{"compound": "La₂Pt₃GaSi₄", "space_group": "C222", "method": "SG4", "D(E) averaged from about 0.4 eV below to about 0.4 eV above EF [states/eV per atom]": 0.336}